β-silicon nitride, La on the Si site, q = -1, La relaxed off-site to a vacancy–interstitial-like geometry, no electron–phonon scattering, defect density 1e20 cm⁻³, isotropic average / HSE06 (partly with r²SCAN force constants) + T-matrix and Boltzmann transport (remark: the same calculation in r2SCAN missed its lab check on dopants that give free carriers; the defect's scattering is probably a little low; this method makes the pure crystal's conductivity far too high) / added thermal resistivity at 300 K 13 m K/kW